Computed values

ordered GeSe₀.₇₅S₀.₂₅ in P1̄, No. 2, O dopant on a Se site (O_{Se}), alloy with ordered site occupancy, 2i crystallographic site with 3 adjacent germanium atoms, 2.56 Å away on average by r²SCAN+rVV10 (remark: this charge state isn't settled) => Bader charge of the O atom (defect charge -2) -1.29 e